Compound & Symmetry & Case & Functional & Surface energy γ [J/m²] \\
\hline
Ho2ScHfRe6Os2 & P3m1 & (01-12) surface & PBEsol & 2.73 \\
CsTaP2 & C2/c & (100) surface & r2SCAN & 0.20 \\